Calculated properties

compound; space group; case; theory; a [Å]; unit-cell parameter c [Å]; average distance from the dopant site to its 12 nearest neighbors [Å]; volumetric strain based on volume per atom [%]
Pt9In2Bi; P4/mmm; As substituting for Bi, 1 in 4; r2SCAN; 4.023; 12.24; 2.875; -0.635